{"compound": "Ag1 Gd1 Pb1 Te3", "space_group": "P21/m, no. 11", "method": "r²SCAN+rVV10", "average QTAIM atomic volume of Ag [Å^3]": 20.8, "average QTAIM atomic volume of Pb [Å^3]": 27.0, "average QTAIM atomic volume of Gd [Å^3]": 18.6, "average QTAIM atomic volume of Te [Å^3]": 39.9}